| Formula | Symmetry | System | Method | Remark | Result |
|---|---|---|---|---|---|
| Hf3InO | Cmcm | +3% biaxial strain in the (001) plane | r2SCAN meta-GGA | - | volume 18.1 Å³/atom |
| Au3CsRb2Sb2 | R-3m, rhombohedral | constrained to the CsK2Au3Sb2 lattice | r2SCAN meta-GGA | - | onset of strong absorption (10 per μm) 1.902 eV; reflectance at 589 nm 40.84 %; refractive index at 589 nm 4.256; extinction coefficient at 589 nm 1.073; refractive index at 193 nm 1.298; extinction coefficient at 193 nm 1.286 |
| thortveitite-type indium pyrosilicate | - | - | DD-PBE0 | - | calculated smallest direct gap 5.948 eV |
| plutonium selenide | Pm-3m, cubic | - | vdW-DF-cx+SOC | - | density of states within about 0.2 eV of the Fermi level 1.877 states/eV per atom; largest spin moment on one atom 5.211 μB; largest orbital moment on one atom, in size 2.178 μB |
| Al5Hf2Ir | C2/m, monoclinic | constrained to the Ti2IrAl5 lattice | HSE03 | - | density of states within about 0.2 eV of the Fermi level 0.329 states/eV per atom |
| FrAg2CuSe2 | C2/m | - | HSE06+BSE | - | binding energy of the lowest direct exciton 0.513 eV; energy of the lowest bright exciton 2.486 eV |
| Ta8V | I4/mmm, tetragonal | - | DFT-LDA | - | volume 16.8 Å³/atom |
| Cd4HgSTe4 | R3m, rhombohedral | - | r2SCAN meta-GGA | - | calculated smallest direct gap 0.311 eV |
| Al3Co2 | P-3m1, trigonal | - | r2SCAN meta-GGA | - | lattice constant a 3.987 Å; lattice constant c 4.835 Å; density 4.959 g/cm³; mean distance to the nearest neighbour 2.402 Å |
| F6HfLiRb | P312, trigonal | - | HSE06 hybrid DFT | doubtful | hole mass (harmonic mean over directions) 6.041 m_e |
| Mn3NiSi4 | R3, rhombohedral | - | DFT (PBEsol) | - | net moment 0.13 μB/atom |
| HfLiPd2 | Fm-3m, cubic | constrained to the MgHfPd2 lattice | DFT-LDA | - | elastic constant C44 30.55 GPa; Poisson's ratio (Hill average) 0.433; longitudinal speed of sound in a polycrystal 3.491 km/s; transverse speed of sound in a polycrystal 1.200 km/s; elastic Debye temperature 160.4 K |